Calculated properties

crystal & space group & case & functional & remark & N 1s core-level shift relative to the perfect crystal [eV] & initial-state contribution to the N 1s core-level shift relative to the perfect crystal [eV] & final-state contribution to the N 1s core-level shift relative to the perfect crystal [eV] \\
\hline
wurtzite AlN & P63mc, No. 186 & Y–Si complex (Y_Al–Si_Al), charge +1, atom: N with 1 Si at 1.73 Å, 2 Al at 1.90 to 1.92 Å and 1 Y at 2.20 Å, 1.7 Å from the defect & r2SCAN ΔSCF & such values missed their lab check & 0.64 & 0.68 & -0.04 \\